Calculated properties

compound & system & method & remark & result \\
\hline
amorphous SiO$_2$ with 4.1 OH/nm² & (tert-butyl)(dimethylamino)dimethylsilane adsorbed, 1.45 nm² cell & r2SCAN+rVV10 & one patch of a glass that a learned potential made; the slab has a lower form & shortest adsorbate–surface N–H distance (N of the adsorbate, H of the surface) 1.64 Å; maximum relative elongation of the molecule's Si–N bonds on adsorption 4 %; net Bader charge of the adsorbed molecule 0.11 e \\
OH-functionalized 4H-SiC(0001) with one group on each top-layer Si atom & aniline adsorbed, 0.98 nm² cell & r2SCAN+rVV10 & on the hexagonally stacked one of this polytype's two terraces & shortest adsorbate–surface N–H distance (N of the adsorbate, H of the surface) 1.82 Å; net Bader charge of the adsorbed molecule 0.08 e \\